First-principles data

PBE+D3(BJ) run on HfTaS2Te2 (No. 10), nanosheet, 2L finished: cleavage energy = 0.57 J/m2
optB86b-vdW run on TiSnSSe3 (No. 8), nanosheet, 2L finished: cleavage energy = 0.33 J/m2
PBE+D3(BJ) run on Sb2S3 (No. 166), nanosheet, 2L finished: cleavage energy = 0.36 J/m2
CHGNet 0.3.0+D3(BJ) (machine-learned potential) run on GaS (No. 166), nanosheet, 3L finished: cleavage energy = 0.40 J/m2
PBE+D3(BJ) run on 2H-CdI2, nanosheet, 1 layer thick finished: cleavage energy = 0.22 J/m2
PET-OMat-S+D3(BJ) (machine-learned potential) run on BiSbSeTe2 (No. 160), nanosheet, 2L finished: cleavage energy = 0.40 J/m2
PET-OMat-S+D3(BJ) (machine-learned potential) run on In3GaTe2Se2 (No. 8), nanosheet, 2L finished: cleavage energy = 0.31 J/m2
PBE+D3(BJ) run on HfTe5 (Cmcm), sheet, 2 layers (remark: doubtful) finished: cleavage energy = 0.37 J/m2